{"compound": "wurtzite-type GaN with beryllium substituted on 8.33% and titanium on 8.33% of the cation sites", "system": "stress-free, one quasi-random Ga40Be4Ti4N48 cell, uniform polarization reversal through the layered hexagonal structure", "method": "DFT-PBEsol", "remark": "not checked against measurements", "polarisation switching barrier [meV per formula unit]": 353.3, "E_reversed − E_initial (dopants fixed in place) [meV per formula unit]": -1.9, "Psp (half the switching charge along c) [μC/cm2]": 134.1}
{"compound": "wurtzite Al0.75Sc0.25N doped with Hf (6.25% of cation sites), charge-compensated by cation vacancies (2.08% of cation sites)", "system": "(0001) film at +2% biaxial strain, one quasi-random Al32Sc12Hf3N48 cell, lowest unconstrained path found for polarization reversal in 48 formula units", "method": "DFT-r2SCAN", "remark": "not checked against measurements", "polarisation switching barrier [meV per formula unit]": 38.0}
{"compound": "polar Pca2₁ HfO2 containing La on 6.25% of cation sites together with compensating O-site vacancies on 1.56% of O sites", "system": "(111) film at -1% biaxial strain, one quasi-random Hf30La2O63 cell, lowest unconstrained path found for polarization reversal in 32 formula units", "method": "DFT-r2SCAN", "remark": "not checked against measurements", "polarisation switching barrier [meV per formula unit]": 42.6}
{"compound": "polar Pca2₁ Hf0.5Zr0.5O2 containing Zn on 3.12% of cation sites together with compensating O-site vacancies on 1.56% of O sites", "system": "(111) film at -2% biaxial strain, one quasi-random Zr16Hf15ZnO63 cell, uniform polarization reversal with oxygen crossing the cation planes, through Pbcm", "method": "DFT (LDA)", "remark": "not checked against measurements", "polarisation switching barrier [meV per formula unit]": 126.6, "E_reversed − E_initial (dopants fixed in place) [meV per formula unit]": 0.8, "Psp (half the switching charge along c) [μC/cm2]": 64.7}
{"compound": "wurtzite GaN with Li on 12.5% of the cation sites and P on 12.5% of the cation sites", "system": "stress-free, one quasi-random Ga36Li6P6N48 cell, uniform polarization reversal through the layered hexagonal structure", "method": "DFT-r2SCAN", "remark": "not checked against measurements", "polarisation switching barrier [meV per formula unit]": 363.9, "E_reversed − E_initial (dopants fixed in place) [meV per formula unit]": 18.2}
{"compound": "polar Pca2₁ Hf0.5Zr0.5O2 containing Sr on 3.12% of cation sites together with compensating O-site vacancies on 1.56% of O sites", "system": "(001) film at +1% biaxial strain, one quasi-random Zr16Hf15SrO63 cell, uniform polarization reversal through the tetragonal structure", "method": "DFT-PBEsol", "remark": "not checked against measurements", "polarisation switching barrier [meV per formula unit]": 54.1, "E_reversed − E_initial (dopants fixed in place) [meV per formula unit]": 22.9, "Psp (half the switching charge along c) [μC/cm2]": 46.1}
{"compound": "wurtzite-type GaN with magnesium substituted on 37.5% and tungsten on 12.5% of the cation sites", "system": "stress-free, one quasi-random Ga24Mg18W6N48 cell, lowest unconstrained path found for polarization reversal in 48 formula units", "method": "DFT (LDA)", "remark": "not checked against measurements", "polarisation switching barrier [meV per formula unit]": 60.8}
{"compound": "o-HfO2 (Pca2_1) anion-doped with S on 1.56% of the anion sublattice", "system": "stress-free, Hf32O63S cell, uniform polarization reversal with oxygen crossing the cation planes, through Pbcm", "method": "DFT-r2SCAN", "remark": "not checked against measurements", "polarisation switching barrier [meV per formula unit]": 160.0, "E_reversed − E_initial (dopants fixed in place) [meV per formula unit]": 0.1, "Psp (half the switching charge along c) [μC/cm2]": 66.7}
{"compound": "cation-codoped polar orthorhombic HfO2 containing Ba (6.25% of cation sites) and Ta (12.5% of cation sites)", "system": "stress-free, one quasi-random Hf26Ta4Ba2O64 cell, uniform polarization reversal with oxygen crossing the cation planes, through Pbcm", "method": "DFT-r2SCAN", "remark": "not checked against measurements", "polarisation switching barrier [meV per formula unit]": 110.2, "E_reversed − E_initial (dopants fixed in place) [meV per formula unit]": 2.7, "Psp (half the switching charge along c) [μC/cm2]": 67.2}
{"compound": "polar Pca2₁ HfO2 containing Er on 6.25% of cation sites together with compensating O-site vacancies on 1.56% of O sites", "system": "(001) film at +2% biaxial strain, one quasi-random Hf30Er2O63 cell, lowest unconstrained path found for polarization reversal in 32 formula units", "method": "r²SCAN+rVV10", "remark": "not checked against measurements; the path passes a structure below both polar states; the saddle is unconfirmed; its saddle is one of uniform reversal", "polarisation switching barrier [meV per formula unit]": 8.9}
{"compound": "cation-codoped polar orthorhombic HfO2 containing Sc (9.38% of cation sites) and V (9.38% of cation sites)", "system": "stress-free, one quasi-random Hf26Sc3V3O64 cell, uniform polarization reversal through the tetragonal structure", "method": "DFT-PBEsol", "remark": "not checked against measurements; the tetragonal structure is distorted", "polarisation switching barrier [meV per formula unit]": 54.8, "E_reversed − E_initial (dopants fixed in place) [meV per formula unit]": 1.4, "Psp (half the switching charge along c) [μC/cm2]": 45.9}
{"compound": "wurtzite AlN with Mg on 12.5% of the cation sites and Zr on 12.5% of the cation sites, with the dopants filling adjacent basal planes in turn", "system": "stress-free, Al36Mg6Zr6N48 cell, uniform polarization reversal through the layered hexagonal structure", "method": "DFT-PBEsol", "remark": "not checked against measurements", "polarisation switching barrier [meV per formula unit]": 145.0, "E_reversed − E_initial (dopants fixed in place) [meV per formula unit]": 0.0, "Psp (half the switching charge along c) [μC/cm2]": 125.6}
{"compound": "wurtzite AlN with 4.17% Nd on the cation sublattice", "system": "stress-free, one quasi-random Al46Nd2N48 cell, lowest unconstrained path found for polarization reversal in 48 formula units", "method": "DFT (LDA)", "remark": "not checked against measurements", "polarisation switching barrier [meV per formula unit]": 84.5}
{"compound": "wurtzite-type GaN with magnesium substituted on 16.7% and hafnium on 16.7% of the cation sites", "system": "(0001) film at 0% biaxial strain, one quasi-random Ga32Mg8Hf8N48 cell, lowest unconstrained path found for polarization reversal in 48 formula units", "method": "r²SCAN+rVV10", "remark": "not checked against measurements", "polarisation switching barrier [meV per formula unit]": 89.6}
{"compound": "polar orthorhombic (Pca21) HfO2 with Y on 6.25% of the cation sites, Gd on 6.25% of the cation sites and compensating vacancies on 3.12% of the O sites", "system": "stress-free, one quasi-random Hf28Y2Gd2O62 cell, uniform polarization reversal through the tetragonal structure", "method": "DFT-PBEsol", "remark": "not checked against measurements", "polarisation switching barrier [meV per formula unit]": 38.7, "E_reversed − E_initial (dopants fixed in place) [meV per formula unit]": 33.8, "Psp (half the switching charge along c) [μC/cm2]": 38.2}
{"compound": "substoichiometric polar Pca2_1 Hf0.5Zr0.5O2 with uncompensated oxygen vacancies occupying 1.56% of the O sublattice", "system": "(001) film at 0% biaxial strain, one quasi-random Hf16Zr16O63 cell, uniform polarization reversal through the tetragonal structure", "method": "HSE06 on r²SCAN+rVV10 geometries", "remark": "not checked against measurements", "polarisation switching barrier [meV per formula unit]": 60.2}
{"compound": "wurtzite GaN with Mg on 25% of the cation sites and W on 8.33% of the cation sites", "system": "stress-free, one quasi-random Ga32Mg12W4N48 cell, lowest unconstrained path found for polarization reversal in 48 formula units", "method": "r²SCAN+rVV10", "remark": "not checked against measurements", "polarisation switching barrier [meV per formula unit]": 109.2}
{"compound": "wurtzite-type AlN with boron substituted on 4.17% and lutetium on 4.17% of the cation sites", "system": "stress-free, one quasi-random Al44B2Lu2N48 cell, uniform polarization reversal through the layered hexagonal structure", "method": "DFT-PBEsol", "remark": "not checked against measurements", "polarisation switching barrier [meV per formula unit]": 218.7, "E_reversed − E_initial (dopants fixed in place) [meV per formula unit]": -1.6, "Psp (half the switching charge along c) [μC/cm2]": 133.5}
{"compound": "polar orthorhombic (Pca21) HfO2 with Y on 12.5% of the cation sites and compensating vacancies on 3.12% of the O sites", "system": "(001) film at +2% biaxial strain, one quasi-random Hf28Y4O62 cell, uniform polarization reversal with the polar and spacer layers swapping roles", "method": "DFT (LDA)", "remark": "not checked against measurements", "polarisation switching barrier [meV per formula unit]": 43.8, "E_reversed − E_initial (dopants fixed in place) [meV per formula unit]": 32.0, "Psp (half the switching charge along c) [μC/cm2]": 41.9}
{"compound": "polar o-HfO2 with 6.25% of the cations replaced by Ce", "system": "(001) film at +1% biaxial strain, one quasi-random Hf30Ce2O64 cell, uniform polarization reversal with oxygen crossing the cation planes, through Pbcm", "method": "HSE06 on r²SCAN+rVV10 geometries", "remark": "not checked against measurements", "polarisation switching barrier [meV per formula unit]": 201.7}
{"compound": "wurtzite GaN with Ca on 16.7% of the cation sites and Hf on 16.7% of the cation sites", "system": "(0001) film at 0% biaxial strain, one quasi-random Ga32Ca8Hf8N48 cell, lowest unconstrained path found for polarization reversal in 48 formula units", "method": "r²SCAN+rVV10", "remark": "not checked against measurements", "polarisation switching barrier [meV per formula unit]": 81.1}
{"compound": "wurtzite AlN with Mg on 8.33% of the cation sites and Si on 8.33% of the cation sites", "system": "(0001) film at -1% biaxial strain, one quasi-random Al40Mg4Si4N48 cell, uniform polarization reversal through the layered hexagonal structure", "method": "HSE06 on r²SCAN+rVV10 geometries", "remark": "not checked against measurements", "polarisation switching barrier [meV per formula unit]": 495.2}
{"compound": "polar orthorhombic (Pca21) HfO2 with uncompensated vacancies on 1.56% of the O sites", "system": "(001) film at 0% biaxial strain, Hf32O63 cell, uniform polarization reversal through the tetragonal structure", "method": "HSE06 on r²SCAN+rVV10 geometries", "remark": "not checked against measurements", "polarisation switching barrier [meV per formula unit]": 80.1}
{"compound": "polar Pca2₁ Hf0.5Zr0.5O2 containing Ba on 3.12% of cation sites together with compensating O-site vacancies on 1.56% of O sites", "system": "(001) film at +2% biaxial strain, one quasi-random Zr16Hf15BaO63 cell, uniform polarization reversal with the polar and spacer layers swapping roles", "method": "DFT-PBEsol", "remark": "not checked against measurements", "polarisation switching barrier [meV per formula unit]": 19.4, "E_reversed − E_initial (dopants fixed in place) [meV per formula unit]": 16.2, "Psp (half the switching charge along c) [μC/cm2]": 42.1}
{"compound": "cation-codoped polar orthorhombic ZrO2 containing Sr (6.25% of cation sites) and Mo (6.25% of cation sites)", "system": "stress-free, one quasi-random Zr28Sr2Mo2O64 cell, uniform polarization reversal through the tetragonal structure", "method": "DFT (LDA)", "remark": "not checked against measurements; probably an upper bound", "polarisation switching barrier [meV per formula unit]": 13.9}
{"compound": "cation-codoped polar orthorhombic Hf0.5Zr0.5O2 containing Ba (3.12% of cation sites) and W (3.12% of cation sites)", "system": "stress-free, one quasi-random Hf15Zr15BaWO64 cell, uniform polarization reversal with oxygen crossing the cation planes, through Pbcm", "method": "HSE06 on r²SCAN+rVV10 geometries", "remark": "not checked against measurements", "polarisation switching barrier [meV per formula unit]": 163.7}
{"compound": "polar orthorhombic (Pca21) Hf0.5Zr0.5O2 with Sc on 12.5% of the cation sites and compensating vacancies on 3.12% of the O sites", "system": "(001) film at 0% biaxial strain, one quasi-random Hf14Zr14Sc4O62 cell, uniform polarization reversal with the polar and spacer layers swapping roles", "method": "DFT-PBEsol", "remark": "not checked against measurements", "polarisation switching barrier [meV per formula unit]": 37.0, "E_reversed − E_initial (dopants fixed in place) [meV per formula unit]": 28.7, "Psp (half the switching charge along c) [μC/cm2]": 41.1}
{"compound": "nitrogen-doped polar orthorhombic ZrO2 (space group Pca2_1), N on 3.12% of anion sites, compensating V_O on 1.56% of O sites", "system": "(001) film at +2% biaxial strain, Zr32O61N2 cell, uniform polarization reversal with oxygen crossing the cation planes, through Pbcm", "method": "DFT (LDA)", "remark": "not checked against measurements", "polarisation switching barrier [meV per formula unit]": 147.7, "E_reversed − E_initial (dopants fixed in place) [meV per formula unit]": 16.5, "Psp (half the switching charge along c) [μC/cm2]": 67.3}
{"compound": "polar Pca2₁ Hf0.25Zr0.75O2 containing Y on 6.25% of cation sites together with compensating O-site vacancies on 1.56% of O sites", "system": "stress-free, one quasi-random Zr23Hf7Y2O63 cell, uniform polarization reversal with the polar and spacer layers swapping roles", "method": "r²SCAN+rVV10", "remark": "not checked against measurements", "polarisation switching barrier [meV per formula unit]": 38.1, "E_reversed − E_initial (dopants fixed in place) [meV per formula unit]": 15.7, "Psp (half the switching charge along c) [μC/cm2]": 48.1}
{"compound": "polar o-ZrO2 with 12.5% of the cations replaced by Ti", "system": "(111) film at -2% biaxial strain, one quasi-random Zr28Ti4O64 cell, uniform polarization reversal with the polar and spacer layers swapping roles", "method": "r²SCAN+rVV10", "remark": "not checked against measurements", "polarisation switching barrier [meV per formula unit]": 32.2, "E_reversed − E_initial (dopants fixed in place) [meV per formula unit]": -0.4, "Psp (half the switching charge along c) [μC/cm2]": 59.7, "spontaneous polarization in the film thickness direction [μC/cm2]": 35.6}
{"compound": "La–Sc co-doped polar o-phase ZrO2 (Pca2_1) with La on 6.25% and Sc on 6.25% of cation sites, compensated by vacancies on 3.12% of O sites", "system": "stress-free, one quasi-random Zr28La2Sc2O62 cell, uniform polarization reversal with oxygen crossing the cation planes, through Pbcm", "method": "DFT-r2SCAN", "remark": "not checked against measurements; a more distorted form of the stress-free polar phase is lower", "polarisation switching barrier [meV per formula unit]": 135.2, "E_reversed − E_initial (dopants fixed in place) [meV per formula unit]": -6.7, "Psp (half the switching charge along c) [μC/cm2]": 69.1}
{"compound": "wurtzite AlN with Zn on 8.33% of the cation sites and Zr on 8.33% of the cation sites", "system": "(0001) film at -2% biaxial strain, one quasi-random Al40Zn4Zr4N48 cell, lowest unconstrained path found for polarization reversal in 48 formula units", "method": "HSE06 on r²SCAN+rVV10 geometries", "remark": "not checked against measurements", "polarisation switching barrier [meV per formula unit]": 88.5}